DFT results

According to r²SCAN, MgBaPH [No. 186] (biaxially strained by -1% in the (0001) plane) has a lattice constant a of 4.364 Å, a lattice constant c of 11.07 Å, a density of 3.520 g/cm³, a mean distance to the nearest neighbour of 2.266 Å, a shortest distance from H to its first shell of neighbours of 1.896 Å and a longest distance from H to its first shell of neighbours of 1.896 Å.
According to r²SCAN, AlGa2PAs2 [No. 156] (biaxially strained by +1.5% in the (0001) plane) has a lattice constant a of 4.019 Å, a lattice constant c of 9.634 Å, a density of 4.279 g/cm³, a mean distance to the nearest neighbour of 2.423 Å, a shortest distance from Ga to its first shell of neighbours of 2.376 Å and a longest distance from Ga to its first shell of neighbours of 2.461 Å.
In experiments on CuSr2O4 (I4/mmm), a = 3.795, c = 12.507 Å (oxygen content 4-δ). At the r²SCAN level, CuSr2O4 [No. 139] shows a lattice constant a of 3.851 Å, a lattice constant c of 12.25 Å, a density of 5.535 g/cm³ and a mean distance to the nearest neighbour of 2.080 Å.
At the r²SCAN level, TlMgF3 [No. 221] (pressurized to 4 GPa) shows a lattice constant a of 4.020 Å, a density of 7.305 g/cm³, a mean distance to the nearest neighbour of 2.176 Å, a shortest distance from F to its first shell of neighbours of 2.010 Å, a longest distance from F to its first shell of neighbours of 2.010 Å and a change in volume of -4.391 %.
At the r²SCAN level, BiZr2NaTe2 [No. 166] (pressurized to 3 GPa) shows a lattice constant a of 4.145 Å, a lattice constant c of 32.20 Å, a density of 6.965 g/cm³, a mean distance to the nearest neighbour of 2.956 Å, a shortest distance from Na to its first shell of neighbours of 3.108 Å and a longest distance from Na to its first shell of neighbours of 3.108 Å.
According to r²SCAN, GaRh2Hf [No. 71] has a lattice constant a of 4.205 Å, a lattice constant b of 4.208 Å, a lattice constant c of 6.910 Å, a density of 12.33 g/cm³, a mean distance to the nearest neighbour of 2.721 Å and a mean distance from Hf to its 12 nearest neighbours of 2.806 Å.
At the r²SCAN level, InGaAl4N6 [Cm] shows a lattice constant a of 11.71 Å, a lattice constant b of 3.180 Å, a lattice constant c of 7.570 Å, a density of 4.591 g/cm³, a mean distance to the nearest neighbour of 1.910 Å and a β of the conventional cell of 104.8 °.
According to r2SCAN+D3(BJ), InLa2SbTe6 [No. 8] has a lattice constant a of 21.47 Å, a lattice constant b of 4.412 Å, a lattice constant c of 7.863 Å, a density of 5.757 g/cm³, a mean distance to the nearest neighbour of 2.990 Å and a β of the conventional cell of 97.55 °.